Simulation summary

Calculations on a sheet of AuCoF6 with vdW-DF-cx yield an E_vac − E_CBM of 7.49 eV.